Within PBE, SnTlPb2Ti12 (space group No. 187) is found to have an average DOS within approximately ±0.4 eV of the Fermi level of 1.228 states/eV per atom.
L12-ordered Fe3Pt was studied in CHGNet 0.3.0 (machine-learned potential) (remark: without LO-TO splitting), where its ω_max(Γ) equals 92 cm⁻¹.